Simulation summary

Y3Ru [Pnma], (010) surface / DFT-r2SCAN / surface energy 1.06 J/m2
Ti2Mn3Si [P63/mmc], (11-23) surface / DFT-r2SCAN / surface energy 2.30 J/m2
AlSm4S2(131) surface [Cmcm] / r²SCAN+rVV10 / surface energy 1.14 J/m2
Sn2GaGd(112) surface [P4/mmm] / DFT-r2SCAN / surface energy 0.69 J/m2
TiSe(11-20) surface [P-6m2] / DFT-r2SCAN / surface energy 1.27 J/m2
wurtzite-stannite CdLi2GeS4(010) surface / r²SCAN+rVV10 / surface energy 0.36 J/m2
Ca2CoIrO6 [P21/c], (10-1) surface / DFT-r2SCAN / surface energy 1.29 J/m2
huntite CaMg3C4O12(11-23) surface / r²SCAN+rVV10 / surface energy 0.93 J/m2